Computed values

compound & symmetry & theory & remark & result \\
\hline
Ta5NbMo4 & P4/mmm & r2SCAN meta-GGA & - & Ta 5d PDOS at E$_F$ (states/eV/Ta atom) 0.59; Nb 4d PDOS at E$_F$ (states/eV/Nb atom) 1.09; Mo 4d PDOS at E$_F$ (states/eV/Mo atom) 0.76 \\
Sc$_7$Zr$_2$ & P$\bar{3}$1m & r2SCAN meta-GGA & - & unscreened Drude plasma frequency ħω_p 2.01 eV; smallest principal Drude plasma energy ħω_p 1.77 eV; lowest bulk plasmon energy 13.90 eV; −Re(ε)/Im(ε) at a wavelength of 633 nm 0.11; percentage of solar radiation absorbed by an opaque slab 42 %; daylight transmittance of a 10 nm film 29 % \\
Ni$_3$FeS$_4$ & P$\bar{4}$3m & r2SCAN meta-GGA & - & site-resolved magnetic moment (Ni) -0.59 μ_B; site-resolved magnetic moment (Fe) 2.26 μ_B; site-resolved magnetic moment (S) -0.07 μ_B \\
MgRhIr$_2$ & Imm2 & r2SCAN meta-GGA & metallic, and in good metals electrons carry most of the heat & electronic thermal conductivity from the Wiedemann–Franz law at 300 K 66 W m⁻¹ K⁻¹; bulk modulus divided by modulus of rigidity 2.07; longitudinal sound velocity 5.26 km s⁻¹; speed of sound (transverse waves) 2.85 km s⁻¹; Debye velocity 3.18 km s⁻¹; Debye temperature (Θ$_D$) 390 K; minimum lattice thermal conductivity κ$_{min}$ 1.0 W m⁻¹ K⁻¹ \\
MgPd$_6$In$_3$ & P2$_1$/m & r2SCAN meta-GGA & - & first-neighbor distance r(Mg–Pd) 2.66 Å; first-neighbor distance r(Pd–In) 2.69 Å; Pd–Pd nearest-neighbor distance 2.80 Å \\
Na$_5$BiTe$_4$ & Immm & r2SCAN+rVV10 & - & first-neighbor distance r(Na–Te) 2.99 Å; first-neighbor distance r(Bi–Te) 3.20 Å \\
SrPd$_4$Zn$_6$ & P$\bar{6}$m2 & r2SCAN meta-GGA & - & ħω_p 5.94 eV; v$_F$,rms 7.77 ×10⁵ m/s; product of electrical resistivity ρ and carrier mean free path λ 11.3 ×10⁻¹⁶ Ω m²; plasma frequency along the direction where it is lowest 5.56 eV; ω$_p$,max 6.63 eV; product of resistivity and electron mean free path along the most favourable axis 9.87 ×10⁻¹⁶ Ω m² \\
C14H20CoN8O8 & P-1 & r2SCAN+rVV10 shifted to the HSE06 gap & - & static refractive index n(0) 1.74; clamped-ion dielectric permittivity ε(∞) 3.04; refractive index at 589 nm 1.79; Δn (long-wavelength limit) 0.412; double refraction for 589 nm light 0.473; energy at which direct absorption first reaches 1 per micrometre 2.59 eV \\
Cs$_2$AgU$_3$S$_8$ & Cm & r2SCAN+rVV10 & - & N(E$_F$) 0.11 per eV per atom \\
YBi$_2$O$_4$F & P4/mmm & r2SCAN meta-GGA & - & 2p-projected electron count per O site in the occupied bands 5.0; centroid of the occupied O 2p PDOS (E$_{VBM}$ = 0) -2.26 eV; 2p-projected electron count per F site in the occupied bands 5.7; centroid of the occupied F 2p PDOS (E$_{VBM}$ = 0) -1.80 eV \\
Tb$_3$YN$_4$ & Cmmm & HSE06 hybrid DFT & 4f levels left out & calculated band-gap energy 0.86 eV \\
Na4Zr2Si3O12 & R-3c & r2SCAN meta-GGA & - & CBM effective mass 0.59 m_0 \\